First-principles data

formula; space group; theory; density of states N(E) averaged over approximately EF ± 0.4 eV [states/eV per atom]
LaPtNiAl; R3m; vdW-DF2; 0.589